DFT results

Q: What does r2SCAN+rVV10 give for the reaction Ta-O + H2O → Ta-OH + H-O of one molecule with one Ta-O bond in amorphous Ta2O5 (at one 2.07 Å bond picked as typical, with the attacked Ta bonded to 6 O, and the leaving O to 3 Ta at angles of 106° and 106° to the bond, with the molecule beside it, before it reacts) (remark: a learned potential made the glass; other bonds change too)?
A: The net charge on the attacked Ta by Bader partitioning is 2.96 e, the Bader charge q(O) of the leaving atom is -1.24 e, the q_Bader(O of the molecule) is -1.33 e and the net Bader charge on the transferring H is 0.66 e.